DFT results

According to RPBE//rev-vdW-DF2, the reaction 2 RuH2(PF3)4(g) + 3 SiH4(g) → Ru2Si3(s) + 8 PF3(g) + 8 H2(g) (remark: this method missed its lab check, putting depositions too far uphill) has a reaction energy without zero-point or thermal corrections of 0.34 eV, a reaction free energy ΔG(T = 200 °C, pi = 1 bar for each gas) of -7.52 eV, a reaction free energy ΔG(T = 300 °C, pi = 1 bar for each gas) of -9.00 eV and a reaction free energy ΔG(T = 400 °C, pi = 1 bar for each gas) of -10.47 eV.
According to RPBE//rev-vdW-DF2, HF adsorbed on Ir(211) already carrying 3.7 N adatoms per square nanometre (supercell area of 1.09 nm²) (remark: the same calculation in rev-vdW-DF2 missed its lab check on clean surfaces) has a ΔE_ads (negative for stable adsorption) of -0.03 eV and a change in adsorption energy relative to the clean surface (positive = weaker binding) of 0.00 eV.
According to CCSD(T) with measured sublimation enthalpies and rev-vdW-DF2's formation energy of the solid, the reaction RhH(PF3)4(g) + AlH3(N(CH3)3)(g) → RhAl(s) + N(CH3)3(g) + 4 PF3(g) + 2 H2(g) has an enthalpy of reaction at 298 K of -0.13 eV.
At the transition-state theory on optB88-vdW//r²SCAN+rVV10 level, the reaction Mo(CO)6 → Mo(CO)5* + CO on amorphous Ta₂O₅ with 4.7 OH/nm² (supercell area 1.27 nm², p_gas = 10 Pa) (remark: not checked against measurements; one patch of a glass that a learned potential made; the slab has a lower form) shows an Arrhenius activation energy of the gaseous product's desorption step, 250 °C of 0.27 eV and a log10 k_des (k_des in s⁻¹) for the gaseous product at 250 °C of 11.6.
According to HSE, Mg3Ir (space group P63/mmc) (r2SCAN structure) has a Sharvin conductance per unit area through the (0001) plane of 0.499 ×10¹⁵ S/m², a Sharvin conductance per unit area through the (10-10) plane of 0.458 ×10¹⁵ S/m², a Sharvin conductance per unit area through the (11-20) plane of 0.458 ×10¹⁵ S/m² and a Sharvin conductance per unit area through the (10-11) plane of 0.506 ×10¹⁵ S/m².
According to rev-vdW-DF2//r²SCAN+rVV10, the reaction APTES → Si(OEt)2(C3H8N)* + OEt* (APTES = (3-aminopropyl)triethoxysilane) on TiN(100) (clean surface) (surface cell area 1.16 nm²) (remark: r2SCAN+rVV10 missed its lab check on barriers; crowded by its periodic images) has a transition-state energy relative to the adsorbed state of 0.78 eV and a transition-state energy relative to the separated reactants of -1.74 eV.
According to rev-vdW-DF2, substrate-free 1L-WSi₂N₄ with one adsorbed O atom has a favored charge state with the Fermi energy at the gap centre of -1 e.
According to PBEsol on r²SCAN+rVV10 geometries, an antipolar o-ZrO₂ (100) film (Pbca, freestanding, 6 cation layers thick) (O exchanged for NH on both surfaces at 2 per 27 Å² each, indexed to lattice parameters 10.1, 5.3 and 5.1 Å) (remark: not checked against measurements) has a surface energy (mean of both faces, relative to the crystal and free NH3 and H2O at 0 K) of 2.68 J/m2, a relative energy (references: monoclinic P21/c bulk, free NH₃ and free H₂O, 0 K) of 788.3 meV per cation, a bulk energy of the parent phase with respect to monoclinic P21/c bulk of 41.0 meV per cation and a total-energy change per substitution of NH for O on the bare film, with uptake of NH₃ and release of H₂O (negative when energetically favoured) of 0.800 eV.
At the PBE0-D3(BJ) level, the gas-phase reaction SnCl3(NHtBu) → SnCl3 + NHtBu shows a d_reactant(Sn-N), leaving ligand of 1.991 angstrom, a summed Wiberg-Mayer bond order to the departing ligand of 0.87, a k_rel (relaxed force constant) of the bond undergoing dissociation of 280 N/m, a net charge on the dissociating ligand in the undissociated reactant from Bader analysis of -0.41 e and a non-ZPE-corrected dissociation energy to fragments in their unrelaxed geometries of 282 kJ mol⁻¹.
According to ωB97M-V/SMD//B3LYP-D4 with 12 explicit outer waters, aqueous [Ir(OH)6]³⁻ (octahedral, singlet) has an average total IAO charge on the outer-sphere water molecules of -1.24 e.
At the DD-r²SCAN level, Cr on Si's site in α-quartz SiO2 (space group P3221) (net spin 1 μB at charge +1 and 2 μB at charge 0) shows a mass-weighted displacement ΔQ between charge states +1 and 0 of 1.56 amu^½ Å and a maximum ionic displacement between the +1 and 0 charge states of 0.11 angstrom.
According to TASK on r²SCAN geometries, InP (F-43m) with Mg on 3.12% of the In sites (6.1×10²⁰ cm⁻³) (periodic array of neutral dopants, at the undoped r2SCAN+rVV10 lattice, no spin-orbit coupling) (remark: the same calculation in HSE06 missed its lab check) has a blue shift of the absorption edge of 0.370 eV, a hole optical mass of 0.516 m_0 and an unscreened plasma frequency of 1.28 eV.
At the optB88-vdW//rev-vdW-DF2 level, the formation of 2 SiH₃* from Si₂H₆* on the Si termination of TiSi(210) (cell axes ordered b < c < a) (remark: the same calculation in rev-vdW-DF2 missed its lab check) shows a transition-state energy relative to the gas-phase reactant of -1.26 eV.
According to PBEsol with a finer k-mesh on r²SCAN+rVV10 geometries, (0001)-oriented WZ AlN between two shorted LaNiO₃(001) electrodes terminated by LaO planes (t = 8 cation planes, LaNiO₃ (Pm-3m perovskite) strained to film, abrupt, single-domain) (remark: the same calculation in r2SCAN+rVV10 missed its lab check; an electrode reconstructed; a band edge is near the Fermi level in r2SCAN+rVV10, so carriers may spill into the film; includes any change in the interface's bonding) has a ΔΦB for electrons (P away from electrode − P toward electrode) of 3.99 eV.
According to r²SCAN-D4//ωB97X-D3(BJ), the gas-phase ion-pair formation e⁻ + SO(OH)2 → SO2(OH)⁺ + H⁻ + e⁻ (parent molecule: sulfurous acid) (remark: not checked against measurements) has a reaction threshold energy from thermochemistry at 0 K of 12.34 eV.
At the HISS level, an H interstitial near where Al₂O₃ meets the (0001) face of GaN (3.7 Å into the amorphous Al2O3 from interface 1, the Ga face, (0001), of GaN against Al2O3, bonded to 1 O at charge +1, bonded to 2 Al at charge -1, Fermi level at the VBM of GaN, against H2 molecules) (remark: one site in one model; its depth differs with its charge; not checked against measurements) shows a formation energy (q = +1) of -2.62 eV.
At the rev-vdW-DF2//PBE0-D3(BJ) level, the gas-phase reaction W((CH3)3CN)2(N(CH3)2)2 → W((CH3)3CN)2(CH3NCH2) + HN(CH3)2 (remark: the same calculation in ωB97M-V missed its lab check on main-group barriers; the saddle lies below the separated products) shows an Eyring activation enthalpy at 298 K (single step) of 167.5 kJ mol⁻¹.
At the RPBE at r²SCAN's lattice level, the C–Au complex (CSi–AuSi) in diamond cubic Si (space group Fd-3m) (charge state 0, Cs symmetry, close to C3v) shows a mean bond length d_C–Si from the defect C to its 3 nearest Si atoms (64-atom host supercell, 1×1×1 k-mesh) of 1.949 angstrom.
According to r²SCAN, an O atom (bonded to 2 In and 1 Ga; 2.91 Å from the defect) at an O vacancy holding one H (charge +1; as H on metal; the missing O was bonded to 1 In and 2 Ga; nearest metals Zn at 2.0 Å, In at 2.3 Å, Ga at 2.7 Å, Ga at 3.1 Å and Ga at 3.4 Å) in amorphous In-Ga-Zn oxide (In:Ga:Zn = 1:4:1) (remark: not checked against measurements; a learned potential made the glass; includes a lasting rearrangement of the glass; without the cell's charged background, about 0.2 eV higher per unit of positive charge; with the core hole its sign may differ) has an O 1s binding energy shift in the initial-state approximation, relative to the O mean in the pristine film of -0.06 eV and a defect-induced initial-state shift in the O 1s binding energy of the same atom of -0.18 eV.
According to CCSD(T)//PBE0-D3(BJ), the gas-phase reaction Ir(acac)(chd) + NH3 → Ir(NH2)(chd) + Hacac (acac: acetylacetonato, chd: 1,3-cyclohexadiene) (remark: not checked against measurements) has a 298 K reaction enthalpy of 105.1 kJ mol⁻¹.
According to scalar-relativistic r²SCAN, the Cd–Ta pair (neutral atoms, isolated) (lowest electronic state found, relative to the separated-atom limit) (remark: not checked against measurements; lacks spin-orbit coupling, which matters here) has an interatomic potential energy U(r) at r = 1.1 Å of 163.4 eV, an interatomic potential energy U(r) at r = 1.2 Å of 106.0 eV, an interatomic potential energy U(r) at r = 1.3 Å of 69.63 eV, an interatomic potential energy U(r) at r = 1.4 Å of 46.15 eV, an interatomic potential energy U(r) at r = 1.5 Å of 30.79 eV and an interatomic potential energy U(r) at r = 1.6 Å of 20.63 eV.
According to PBE0-D3(BJ) on r²SCAN+rVV10 geometries, one CO molecule in amorphous hydrogenated silicon nitride (SiN:H) with 20 atomic percent hydrogen (simulation cell Si₄₄N₆₂H₂₆) (at the migration bottleneck of one model cell, inside a ring containing 6 Si and 6 N, centre 0.84 Å from the nearest atom of the guest-free glass, minimum guest–host distance 1.89 Å (C–H)) (remark: not checked against measurements; the glass is a bond-switching model; for the intact gas, which may also react with the glass) has an Ea for permeation (highest transition state on the easiest route through the glass vs. the free gas) of 3.45 eV and a migration energy Em (deepest site to the peak of the lowest-barrier path across the glass) of 3.90 eV.
According to r²SCAN-D4//ωB97X-D3(BJ), the electron-induced heterolytic cleavage B(CF₃)Cl₂ → B(CF₃)Cl⁺ + Cl⁻ in the gas phase (remark: not checked against measurements) has a reaction threshold energy from thermochemistry at 0 K of 9.84 eV.
At the r²SCAN level, an O vacancy holding one H (charge 0; as H on metal; the missing O was bonded to 1 Ga and 2 Zn; nearest metals Zn at 1.4 Å, Zn at 2.0 Å, Ga at 2.6 Å, Ga at 3.2 Å and Zn at 3.5 Å) in amorphous Ga-Zn oxide (Ga:Zn = 1:2) (remark: not checked against measurements; a learned potential made the glass; this form is never the stable one in HSE06) shows an rms EPR linewidth ΔB_rms (whole pattern, In, Ga and H hyperfine structure) of 55.0 mT, an rms EPR linewidth ΔB_rms (whole pattern, In, Ga and H hyperfine structure, top-contributing nucleus left out) of 0.7 mT and a spin PR (fraction of the ~160-atom supercell) of 0.049.